Calculated properties

Crystal; Symmetry; Case; Method; Remark; Result
In-Zn-O in the amorphous phase (In:Zn at. ratio 1:5); -; "O atom (bonded to 4 Zn; 3.90 Å from the defect) at interstitial H (charge -1; as H on metal; nearest metals Zn at 1.6 Å, Zn at 1.9 Å, Zn at 2.1 Å, Zn at 3.0 Å and Zn at 3.1 Å)"; HSE06 on r²SCAN geometries; "such values missed their lab check; a learned potential made the glass; usually not the lowest form at this charge"; quadrupole coupling C_Q of ¹⁷O 1.47 MHz
N2H4 on F/Ir(211) at an F precoverage of 12.8 atoms/nm²; -; surface cell area 1.09 nm²; optB88-vdW//rev-vdW-DF2; "the same calculation in rev-vdW-DF2 missed its lab check on clean surfaces; the layer rearranges into a higher form than its reference, and a lower one may exist"; "adsorption energy (negative if bound) -3.58 eV; change in adsorption energy from the clean surface (positive if weaker) -1.57 eV"
bare (110) facet of GaSb; -; "etch step (*Sb)2(*SbBr)GaBr → the surface without it + GaBr(g) (GaBr leaving; once the site has reacted with 1 Br2), 1.58 nm² surface cell"; r²SCAN+rVV10; not checked against measurements; "reaction energy (to the separated products) 2.07 eV; desorption energy of the gaseous product 1.12 eV"
amorphous SiO2 layer on beta-Ga2O3(-201); -; "Ga atom (bonded to 4 O at 1.78 to 2.08 Å; 4.5 Å from the defect's centre; 1.2 Å into the β-Ga2O3 from the interface) at interstitial H (charge +1; 0.3 Å into the β-Ga2O3 from the interface) in a stack"; HSE; "one small model of the interface; a lower structure may be missing"; intrinsic-atomic-orbital (IAO) charge of Ga (ground state) 1.16 e
B solute at the Σ13(320)[001] symmetric tilt grain boundary of fcc Cu; -; interstitial impurity, 4.34 impurity atoms per nm²; r²SCAN + Landauer transport; "this method missed its lab check on pure metals' clean boundaries; may not be converged"; "specific resistance added to the clean boundary's 0.206 fΩ m²; specific resistance 0.324 fΩ m²; mean electron reflection probability 27.4 %; Landauer conductance per area 0.8458 ×10¹⁵ S/m²"
In-Ga-O in the amorphous phase (In:Ga at. ratio 1:2); -; O atom (neighbours Ga at 1.92 Å (which has 4 O), In at 2.05 Å (5 O), In at 2.14 Å (6 O)), quenched, defect-free, sample ID 2, 1 eV broadening applied, energy calibrant: measured ZnO peak; r²SCAN with half a core hole; "not checked against measurements; a learned potential made the glass"; "peak cross-section of the O K-edge absorption (1st of 4 peaks) 0.87 Mb; peak cross-section of the O K-edge absorption (2nd of 4 peaks) 0.75 Mb; peak cross-section of the O K-edge absorption (3rd of 4 peaks) 1.16 Mb; peak cross-section of the O K-edge absorption (4th of 4 peaks) 0.52 Mb"
the gas-phase protolysis Ta(OH)I4 + H2O → Ta(OH)2I3 + HI; -; -; PW6B95-D3(BJ)//ωB97X-D3(BJ); the same calculation in ωB97M-V missed its lab check on transition metals' reaction enthalpies; reaction enthalpy at 298 K -19.0 kJ/mol
amorphous In2O3; -; "In atom (bonded to 5 O and 1 H; to 5 O without the defect; 2.00 Å from the defect) at interstitial H (charge -1; as H on metal; nearest metals In at 1.8 Å, In at 2.0 Å, In at 3.1 Å, In at 3.2 Å and In at 3.2 Å)"; r²SCAN; "such values missed their lab check, which had only other elements; a learned potential made the glass; usually not the lowest form at this charge; the sign means little, as η is near 1"; "quadrupole coupling C_Q of ¹¹⁵In -120 MHz; field-gradient asymmetry η 0.97"
reaction Ru(Me-amd)2(CO)2* → Ru(Me-amd)2(CO)* + CO* on Al-terminated RuAl(100) precovered with 2.5 CH3 per nm²; -; 1.61 nm² cell, Me-amd: N,N'-dimethylacetamidinate; RPBE//rev-vdW-DF2; "the barrier may be far too high, as the path may not begin at the reactant's lowest pose; the saddle has no imaginary mode on a rigid slab; any barrier to entering the layer is left out; DFT didn't follow the whole path"; energy of the transition state relative to the gas-phase reactant 1.31 eV
diamond-cubic Ge; Fd-3m; Sb on Ge's site next to interstitial O, at the measured lattice, charge +1, C1 symmetry, local vibrational mode: the highest of 2, an asymmetric Ge-O-Ge stretch; r²SCAN; -; isotope shift of the harmonic wavenumber (¹⁸O in place of ¹⁶O at the defect's O) -43.5 cm-1
In-Zn-O in the amorphous phase (In:Zn at. ratio 5:1); -; "O atom (bonded to 4 In; 2.87 Å from the defect) at an O vacancy with one H 3.4 Å away (charge -1; as H on metal; the missing O was bonded to 3 In and 1 Zn; the metals nearest to the vacant site are In at 1.7 Å, In at 2.0 Å, In at 2.4 Å, In at 2.5 Å and Zn at 3.7 Å)"; r²SCAN; "such values missed their lab check; a learned potential made the glass; the structure isn't a minimum in HSE06; it may ionize in a larger cell; metals trap two of the electrons, and in HSE06 such forms are almost never as stable as charge +1"; "quadrupole coupling C_Q of ¹⁷O -3.36 MHz; field-gradient asymmetry η 0.87"
[Sr(NO3)(OH)(H2O)6] in water; -; "tricapped trigonal prismatic, singlet, ligand bound by 2 O; ligand, in any protonation state: nitrate"; ωB97M-V/SMD//B3LYP-D4 with 12 explicit outer waters; -; total intrinsic atomic orbital charge on the outer waters 0.09 e
rs-CaO (16-f.u. supercell, 4 Ca replaced with Zn); -; single SQS, zero stress, space group P1, pseudocubic axes with a ≤ b ≤ c; PBEsol on r²SCAN+rVV10 geometries; "this method missed its lab check; functionals give different space groups"; "optical permittivity along a 4.23; optical permittivity along b 4.23; optical permittivity along c 4.21"
reaction Ti(CH3)2Cp2* → Ti(cyclo[CCHCHCHCH])(CH3)2(Cp)* + H* on Si-terminated C54-TiSi2(111) precovered with 2.8 (Cp) per nm²; -; surface cell area 1.82 nm²; harmonic transition-state theory on optB88-vdW//rev-vdW-DF2; "the same calculation in rev-vdW-DF2 missed its lab check on clean surfaces' barriers; the surface itself rearranges; may be too fast, as any rise to the separated fragments isn't counted"; "log10 of the forward rate constant in s⁻¹ (200 °C) -5.2; log10 of the forward rate constant in s⁻¹ (300 °C) -2.4; log10 of the forward rate constant in s⁻¹ (400 °C) -0.5; log10 of the reaction probability per collision from the gas (300 °C, if the layer doesn't block it) -11.7"
beta-Ga2O3; -; pair made of C at the O position and a vacant O site, first O site 3-coordinate by Ga, mean 1.91 Å, second O site 4-coordinate by Ga, mean 2.01 Å, spin-only moments 1 μB (charge +1) and 0 μB (charge 0), charge +1 in a higher-lying local minimum; r²SCAN; "one charge is never the lowest (negative U); the host also self-traps holes; such energies were too low in their lab check"; "vertical emission energy if radiative (hole capture at charge 0) 0.57 eV; vertical photoionization energy (hole release from charge +1) 2.82 eV"
HfN thermal ALD with alternating HfCl4 and (CH3)3CNH2 pulses, HfCl4 first, on HfN(100) with mixed Hf–N termination; -; doses: 10 Pa for 2 s then 100 Pa for 10 s, with 5 s purges; a mean-field microkinetic model on rev-vdW-DF2 (worse than guessing on published processes); "this model missed its lab check; the model lacks some of a nitride's states, so a lack of growth may be false; no growth of HfN; that may be false, as this functional puts deposition too far uphill"; "net Hf growth per cycle (100 °C) 0.00 atoms/nm²; net N growth per cycle (100 °C) 0.00 atoms/nm²; net Hf growth per cycle (200 °C) 0.00 atoms/nm²; net N growth per cycle (200 °C) 0.00 atoms/nm²; net Hf growth per cycle (300 °C) 0.00 atoms/nm²; net N growth per cycle (300 °C) 0.00 atoms/nm²"
the aqueous cleavage of the Si-Si bond of Si(SiH3)3-SiH3 (a cluster model of silicon) by NH2O⁻; -; 3 further explicit waters, etchant at 1 mol/L, associative path; B3LYP-D4/C-PCM; this method missed its lab check; Gibbs energy rise at 25 °C (between the two points that set ωB97M-V's barrier) 97.1 kJ/mol
COOH adsorbed on Ru(0001) precovered with 3.1 Me-amd per nm²; -; 1.59 nm² cell, Me-amd: N,N'-dimethylacetamidinate; rev-vdW-DF2; "this method missed its lab check on clean surfaces; the clean surface's cell may differ in width"; change in adsorption energy from the clean surface (positive if weaker) 0.20 eV
rocksalt (RS) Al0.67Sc0.33N supercell with substitutional doping of 8.33 Zn per 100 cations and 8.33 O per 100 anions; -; relaxed lattice parameters and positions (zero stress), one Al28Sc16Zn4N44O4 SQS, no configurational averaging; r²SCAN+rVV10; -; volume per cation site 18.99 Å³
alpha-quartz GeO2; P3121; F on O's site next to Si on Ge's site, charge +1, C1 symmetry, local vibrational mode: the 5th highest of 9, in a phonon gap; r²SCAN; -; "share of the mode's kinetic energy (on the defect's Si) 0.32; share of the mode's kinetic energy (on an O 1.62 Å from the defect's Si, the higher in share of 2 such) 0.24; share of the mode's kinetic energy (on an O 1.62 Å from the defect's Si, the lower in share of 2 such) 0.19; share of the mode's kinetic energy (on a nearby Ge, the higher in share of 2 such) 0.09; share of the mode's kinetic energy (on a nearby Ge, the lower in share of 2 such) 0.06; angle of the motion from the c axis (for the defect's Si) 58 degrees"
fluorinated rutile SnO2(110) surface with F coverage of 9.3 nm⁻²; -; "top Sn atom (originally bonded to 5 O and 1 F) carrying 3 Me2amd (the surface has 3 F fewer; Me2amd = N,N'-dimethylacetamidinate), 1.29 nm² surface cell"; r²SCAN+rVV10; "a state may be metastable; crowded by its periodic images; sensitive to the slab's thickness"; "Bader charge of the Sn atom 2.38 e; total Bader charge of the ligands -1.29 e; outward displacement of the Sn atom 1.95 Å; length of the Sn atom's shortest bond to the surface 2.16 Å; number of the Sn atom's remaining bonds to the surface 3"
initially bare Rh(111), after adsorbing 5.4 I per nm²; -; reaction I(g) → I(surface), 0.75 nm² cell; r²SCAN+rVV10; "this method missed its lab check; r2SCAN+rVV10's magnetism here may be an artefact"; mean reaction energy (from zero up to this coverage) -3.49 eV
modified H:Si(110), 1 ML H on top Si sites plus 1.6 H per nm²; -; recoil ejection of SiH2 from the surface, surface-normal impulse toward the vacuum on all of SiH2, linked to the slab by 2 Si–Si bonds, its Si located 1.30 Å below the uppermost atom, 1.25 nm² cell at 0 K; PBEsol on r²SCAN geometries; the same calculation in r2SCAN missed its lab check on differences between elements' cohesive energies; frozen-atom removal energy (to take neutral SiH2 far away with every atom frozen) 5.28 eV
As dangling bond (back-bonded to two Ga and one In) near the Al2O3/In0.5Ga0.5As(110) interface; -; 1.1 Å into the In0.5Ga0.5As from interface 2, the lower (110) face of In0.5Ga0.5As against Al2O3, total charge 0, reaction: As-H → bare As + H in a nearby bond; HISS + transition-state theory with a kT/h prefactor; "one path at one site in one model; the bonds that change differ from those named; the products have a lower arrangement; not checked against measurements"; "log10 of the zero-point-corrected reverse rate per second (at 125 °C) 6.6; log10 of the zero-point-corrected reverse rate per second (at 400 °C) 9.4"
amorphous In-Ga-Zn-O (In:Ga:Zn = 10:1:1); -; O atom (bonded to 3 In and 1 Zn at 2.07 to 2.27 Å), quenched structure 7, no defects; r²SCAN with semicore states; "such values missed their lab check; a learned potential made the glass"; quadrupole coupling C_Q of ¹⁷O 3.03 MHz
an O vacancy with added F near the interface of orthorhombic Hf0.5Zr0.5O2(100) on amorphous SiO2; -; 5.7 Å into the amorphous SiO2 from interface 1; HSE; "one site in one model; this method missed its lab check"; isotropic Si-29 hyperfine coupling of the atom with the most spin (charge state 0) -1205.6 MHz
the reaction Mo(N(CH3)2)2* → Mo(N(CH3)2)* + N(CH3)2* on Si-terminated Mo5Si3(110); -; -; rev-vdW-DF2; -; "Mo-N distance in the transition state (breaking bond) 3.44 Å; magnitude of the transition state's imaginary frequency (rigid slab) 62 cm-1; net Bader charge on the adsorbate in the transition state -0.50 e; zero-point correction to the forward barrier -0.02 eV"
substitutional S replacing the dangling-bond N of the Ga3 back-bonded site near a SiO2–polar GaN interface; -; 1.1 Å deep in GaN, interface 2, N-face (000-1) GaN/SiO2; r²SCAN; "one site in one model; shallow levels aren't counted"; stable charge across the gap of GaN 0.00 e
hydroxylated alpha-Al2O3 (0001) carrying 15.3 × 10¹⁴ bridging OH/cm²; -; "band of the bend of OH bonded to three Al (the lower in wavenumber of 2 such; one mode per cell) at the reacting site after the step O-SiMe3* + AlMe3 → O-AlMe2* + SiMe4 (earlier: SiMe3(NMe2) binds at O-H and loses NMe2 as HNMe2), cell area 1.4 nm²"; r²SCAN+rVV10; "the product may have lower forms; less sure, as it couples to atoms that were held"; share of the named motion in the band 77 %
O2 (one molecule) on pristine free-standing single-layer InSe; -; -; r²SCAN+rVV10; "r2SCAN+rVV10 missed its lab check on the few such cases measured; the molecule can also react with the sheet"; adsorption energy (in its physisorption well, negative if bound) -0.094 eV
Mo2C; Pbcn; Hf migration by the vacancy mechanism, on Mo's site, paired with a vacancy of Mo, axes a < c < b; optB86b-vdW on r²SCAN geometries; the same calculation in r2SCAN missed its lab check; activation energy of diffusion at a fixed vacancy concentration 2.58 eV
orthorhombic Sb2Se3; Pnma; interstitial As atom; r²SCAN+rVV10 with HSE06 band edges; a lower state may be missing; "transition level above valence band (+3/+1) 0.73 eV; transition level below conduction band (+3/+1) 0.68 eV; transition level above valence band (+1/-1) 0.78 eV; transition level below conduction band (+1/-1) 0.64 eV"